| compound | space group | theory | real part of the dielectric function at 633 nm | imaginary dielectric function ε_2(633 nm) |
|---|---|---|---|---|
| Dy2Ni2In | Cmmm | r²SCAN | -6.1 | 16 |
| Zr₄AlC₂S | P6̄m2, hexagonal | r²SCAN | 2.6 | 14 |
| PrIr₄B₄ | P4₂/n, tetragonal | r²SCAN | 11 | 19 |
| Sr₂Pd₆BP | R3̄m, rhombohedral | r²SCAN | -0.14 | 18 |
| Hf₄InAsN₂ | P6̄m2, hexagonal | r²SCAN | 2.2 | 20 |
| Li₂Tl | Cmcm, orthorhombic | r²SCAN | -6.8 | 12 |
| La₄PSeS₂ | P2/m, monoclinic | r2SCAN+rVV10 | 0.46 | 1.5 |
| Ag2PtBr5 | Cmcm | r2SCAN+rVV10 | 4.7 | 1.8 |
| Tl₅TaSe₆ | C2/m, monoclinic | r2SCAN+rVV10 | 8.3 | 12 |
| Ta₄BC₂ | Cmcm, orthorhombic | r²SCAN | -1.6 | 26 |
| HfFePtAl | F4̄3m, cubic | r²SCAN | 6.6 | 13 |
| Li₄MgPt₂In | P4̄m2, tetragonal | r²SCAN | -15 | 9.6 |